Computed values

Formula, System, Functional, Remark, Energy required to form the defect in charge state -1 [eV]
fluorine substituting for oxygen in amorphous indium gallium oxide with In:Ga = 1:1, "mean over sites, Fermi level at the conduction band minimum, against ½F2 and ½O2", DD-PBE0, "a learned potential made the glass; not checked against measurements; some sites trap no further electrons; some of its traps are shallow in r2SCAN, and may ionise in a larger cell", 0.49